First-principles data

* orthorhombic ZrWSi(210) slab [Pnma]: DFT-r2SCAN E_surf 2.30 J/m²
* tetragonal Ac5Ni6Rh4B10C5(114) slab [I4/mmm], NM calculation: DFT-r2SCAN E_surf 1.38 J/m²
* orthorhombic SrCa2SnTe4(121) slab [Pmm2]: DFT-r2SCAN E_surf 0.43 J/m²
* tetragonal RbAg7Bi8F32(001) slab [P4/mmm]: DFT-r2SCAN E_surf 0.49 J/m²
* trigonal Hf2N2Se(01-12) slab [P-3m1]: DFT-r2SCAN E_surf 1.08 J/m²
* cubic RhAsSe(111) slab [P213]: r2SCAN+rVV10 (remark: may be polar) E_surf 1.69 J/m²
* cubic Laves phase LaNi2(110) slab, NM calculation: DFT-r2SCAN (remark: perhaps lowered by a distortion) E_surf 1.01 J/m²
* orthorhombic copper(II) selenide(001) slab: DFT-r2SCAN E_surf 0.30 J/m²
* triclinic Lu8Hf6O23(21-1) slab [P1]: DFT-r2SCAN E_surf 1.22 J/m²
* monoclinic Zr4Ti2TaMoSe16(001) slab [C2/m]: r2SCAN+rVV10 E_surf 0.18 J/m²
* trigonal Ni45Ag14Ge16(0001) slab [P-3]: DFT-r2SCAN E_surf 0.75 J/m²
* tetragonal bismuth sodium titanate (NaBiTi2O6) [I4mm], (100) face: DFT-r2SCAN E_surf 1.16 J/m²